Q: What does an optimally tuned hybrid (PBE-based) give for wurtzite AlAs [P63mc, No. 186]?
A: The tuned SR EXX fraction is 29.9 % and the spread of the Wannier function used for tuning is 3.09 Å².

Task: estimate the an optimally tuned hybrid (PBE-based) result for ordered Mg0.5Zn0.5S [Pna21, No. 33].
Answer: tuned SR EXX fraction 37.3 % and spread of the Wannier function used for tuning 2.06 Å²

Q: What does an optimally tuned hybrid (PBE-based) give for BaCuSF [P4/nmm]?
A: The tuned SR EXX fraction is 25.3 % and the spread of the Wannier function used for tuning is 2.18 Å².

Q: What does an optimally tuned hybrid (PBE-based) give for γ-Na2MoO4?
A: The tuned SR EXX fraction is 28.0 % and the spread of the Wannier function used for tuning is 3.11 Å².

Task: estimate the an optimally tuned hybrid (PBE-based) result for W3PoTe12O48 [P-1].
Answer: tuned SR EXX fraction 25.3 % and spread of the Wannier function used for tuning 0.84 Å²

Q: What does an optimally tuned hybrid (PBE-based) give for Zn20Ge2Si18AsN39 [P1]?
A: The tuned SR EXX fraction is 33.2 % and the spread of the Wannier function used for tuning is 2.49 Å².

Task: estimate the an optimally tuned hybrid (PBE-based) result for MgGa3SnP5 [P1, No. 1].
Answer: tuned SR EXX fraction 23.6 % and spread of the Wannier function used for tuning 3.04 Å²

Task: estimate the an optimally tuned hybrid (PBE-based) result for ordered Ga0.5Al0.5Sb [I-42d, No. 122].
Answer: tuned SR EXX fraction 27.4 % and spread of the Wannier function used for tuning 3.93 Å²